Y6Sb3As2Te (space group C2/m) by r2SCAN+rVV10 -> average Y Bader charge 1.76 e, average Sb Bader charge -1.76 e, average As Bader charge -1.91 e, average Te Bader charge -1.43 e
Sb<sub>2</sub>Se (space group P2<sub>1</sub>/m, no. 11) by r2SCAN+rVV10 -> average Sb Bader charge 0.31 e, average Se Bader charge -0.63 e
TlAcCl<sub>4</sub> (space group Pnma, no. 62) by r2SCAN+rVV10 -> average Tl Bader charge 0.76 e, average Ac Bader charge 2.27 e, average Cl Bader charge -0.76 e
In<sub>5</sub>As<sub>3</sub>Se<sub>3</sub> (space group Pmm2, no. 25) by r2SCAN+rVV10 -> average In Bader charge 0.95 e, average As Bader charge -0.84 e, average Se Bader charge -0.75 e
CsErTa<sub>6</sub>Cl<sub>18</sub> (space group P-31c, no. 163) by r2SCAN+rVV10 -> average Cs Bader charge 0.91 e, average Er Bader charge 2.15 e, average Ta Bader charge 1.43 e, average Cl Bader charge -0.65 e
Y<sub>5</sub>Cu<sub>4</sub>Au (space group P4/mmm, no. 123) by r2SCAN meta-GGA -> average Y Bader charge 1.55 e, average Cu Bader charge -1.50 e, average Au Bader charge -1.75 e
Sc4ZnSnO (space group Cmcm) by r2SCAN meta-GGA -> average Sc Bader charge 1.46 e, average Zn Bader charge -2.14 e, average Sn Bader charge -2.18 e, average O Bader charge -1.54 e
CsBaTiF6 (space group Imma) by r2SCAN+U -> average Cs Bader charge 0.94 e, average Ba Bader charge 1.73 e, average Ti Bader charge 2.19 e, average F Bader charge -0.81 e